Simulation summary

formula, symmetry, system, theory, remark, result
ZrMoN, P31m, -, PBEsol, -, density of states within about 0.2 eV of the Fermi level 0.366 states/eV per atom; shear modulus (Hill average) 137.7 GPa; Young's modulus (Hill average) 349.0 GPa; elastic constant C11 435.1 GPa; elastic constant C12 124.9 GPa; elastic constant C13 178.7 GPa
CaAg4Zn2, I4/mmm, -, HSE06, -, density of states within about 0.2 eV of the Fermi level 0.268 states/eV per atom
Zr3V2Zn, P4/mmm, on the lattice of Zr3Ti2Zn, HSE06, -, density of states within about 0.2 eV of the Fermi level 1.041 states/eV per atom
cubic Fe1 Mn2 Si1, "F-43m, #216", on the lattice of Mn2FeGe, PBEsol+SOC, doubtful, "density of states within about 0.2 eV of the Fermi level 0.475 states/eV per atom; largest spin moment on one atom 2.829 μB; largest orbital moment on one atom, in size 0.020 μB"